Computed values

Ba₂PdAu₃Zn₄ (P4̄m2, no. 115), neutral Au vacancy (V(Au)) (4-fold site), 30-atom cell, μi = μi(pure element) by HSE06 (remark: doubtful: it includes the strain energy of another functional's geometry) → defect formation energy 0.97 eV
Ta₂IrAl₃ (P6₃/mmc, no. 194), neutral Ir on the Al site (Ir(Al)), 36-atom cell, μi = μi(pure element) by rev-vdW-DF2 (remark: doubtful: it includes the strain energy of another functional's geometry) → defect formation energy -0.26 eV